Simulation summary

When the ligand transfer F* + AlCl(CH3)2 → Cl* + AlF(CH3)2, which hands Cl to the added Al atom (originally bonded to 5 F; already with 2 Cl in place of as many F) on AlF3/α-AlF3(01-12) with one AlF3 unit added (lateral cell area of 1.92 nm²) is calculated with r²SCAN+rVV10 (remark: not checked against measurements), the adsorption energy before reaction (negative if bound) is -2.30 eV and the reaction energy (from the separated reactants to the separated products) is 0.25 eV.
When the P self-interstitial in zinc-blende InP (total magnetic moment 0 μB for q = +1 and 1 μB for q = 0) is calculated with hybrid DFT (HSE06) (remark: one vibration describes it poorly; from an extrapolated curve; such barriers missed their lab check, and real ones can be far lower), the Marcus capture barrier (electron capture at charge +1) is 0.08 eV.